Computed values

LaAg₂ in P6/mmm, no. 191
functional: WC
density of states within about 0.2 eV of the Fermi energy: 0.897 states/eV per atom
average electron speed at the Fermi level: 4.105 10⁵ m/s